Computed values

| Crystal | Space group | Functional | Mean bond length at the Sr site for 11-fold coordination [Å] |
|---|---|---|---|
| Sr2GeSe4 | P21/m | r²SCAN | 3.487 |